First-principles data

Formula & Space group & Case & Method & Mean density of states in a window of roughly ±0.4 eV centred on E_F [states/eV per atom] \\
\hline
trigonal Fr2NbF6 & P-3m1 & neutral francium self-interstitial, supercell size: 27 atoms & r²SCAN & 0.606 \\
orthorhombic Hf5IrGa2 & Fmmm & neutral iridium-on-gallium antisite defect, supercell size: 32 atoms & MS-B86bl & 0.972 \\